[PBEsol] chalcopyrite CuAlSe2 in I-42d: formation enthalpy = -0.61 eV atom⁻¹